{"formula": "La₂Te", "sg": "Pnma, No. 62", "case": "wavelength: 633, thickness: 10", "xc": "r2SCAN+rVV10, from the optical spectrum", "plasma frequency of the conduction electrons [eV]": 1.80}